* bare (111)-oriented aluminum surface, ordered monolayer of the phosphonic acid C11H25O4P (R-PO(OH)2 → RPO3H* + ½ H2, R = 11-hydroxyundecyl), 4.84 molecules per nm², 1 per cell: rev-vdW-DF2 (remark: this kind of calculation missed its lab check; such changes were mostly too negative; a thicker slab binds a little more weakly; its size may be too small, as electrons can leak through the layer) ΔΦ -2.48 eV
* diamond-cubic Ge (Fd-3m), interstitial Mn, at the measured lattice, charge +1, spin 2, about C3v symmetry, nucleus: Ge with 4 Ge at 2.45 to 2.53 Å and 1 Mn at 2.46 Å, 2.46 Å from the atom with the most spin: DD-PBE0 on HSE06 geometries integrated spin magnetization in the atom's Voronoi volume 0.020 electrons
* polar o-HfO2 with 6.25% of the cations replaced by Sc and 1.56% of the O sites left vacant as compensation, (111) film at 0% biaxial strain, one quasi-random Hf30Sc2O63 cell, uniform polarization reversal with oxygen crossing the cation planes, through Pbcm: DFT-PBEsol (remark: the same calculation in r2SCAN+rVV10 missed its lab check; real films switch at far lower fields) forward intrinsic coercive field (maximum-slope estimate from the switching path) 18.9 MV/cm, intrinsic coercive field from max. dE/dP along the path, backward switching 18.4 MV/cm
* breakdown of IrH(PF3)4* into IrH(PF3)3* and PF3* on an Ir(111) surface carrying a preadsorbed P layer of 5.0 atoms per nm², 1.61 nm² cell: RPBE//rev-vdW-DF2 (remark: the reactant is unbound in this method, so this means little) transition-state energy relative to the adsorbed reactant 1.46 eV
* amorphous indium-zinc oxide (1:1 In:Zn), H atom (neighbours In at 1.82 Å (which has 5 O), In at 2.08 Å (5 O), In at 2.25 Å (5 O); nearest O at 2.29 and 2.46 Å) at an O vacancy with one H 3.4 Å away (charge -1; as H on metal; the missing O was bonded to 3 In and 1 Zn; the metals nearest to the vacant site are Zn at 1.6 Å, In at 1.9 Å, In at 1.9 Å, In at 2.8 Å and In at 3.4 Å): LAK on r2SCAN geometries (remark: such values missed their lab check, which had only other elements; a learned potential made the glass; it may ionize in a larger cell; metals trap two of the electrons, and in HSE06 such forms are almost never as stable as charge +1) ²H quadrupole coupling constant C_Q 0.047 MHz, quadrupole asymmetry parameter η 0.70
* initially adsorbate-free β-Si3N4(0001) surface in a rearranged configuration, carrying adsorbed H at 9.3/nm², reaction 1/2 H2(g) → H(surface), 1.50 nm² cell: HSE06//r2SCAN+rVV10 (remark: not checked against measurements; a rebuilt layer, which a real surface needn't reach; its edge-sharing tetrahedra may be unusually reactive) avg. reaction energy, zero to current coverage -1.27 eV, mean reaction energy between 5.3 nm⁻² and this coverage -1.17 eV
* a single Ta adatom on Cu(100) under 1.5% of biaxial compression: transition-state theory on PBEsol with r2SCAN+rVV10's prefactor (remark: not checked against measurements; functionals disagree on its spin; the prefactor is assumed, and may be tenfold off) site-exchange rate per path with a top-layer atom, 25 °C 0.35 s⁻¹, site-exchange rate per path with a top-layer atom, 100 °C 130 s⁻¹, site-exchange rate per path with a top-layer atom, 250 °C 120000 s⁻¹, site-exchange rate per path with a top-layer atom, 400 °C 5.2e+06 s⁻¹
* α-cristobalite SiO2(101) with 4.9 single silanols per nm², Ta atom (in C8H24N4O3Ta; bonded to 4 N and O, and to O of the surface) of the adsorbed product of the step O-Ta(NMe2)4* + O3 → O-Ta(NMe2)3(NMeCH2-OOOH)* (earlier: Ta(NMe2)5 binds at O-H and loses NMe2 as HNMe2), coverage 0.61 per nm²: r2SCAN on r2SCAN+rVV10 geometries (remark: the product may have lower forms) Q_Bader of Ta (ground state) 2.65 e, final-state partial charge on Ta from Bader analysis, including the charge of the core hole 2.38 e, core-hole-induced increase in the adsorbate's Bader electron count (overestimates CT) 0.19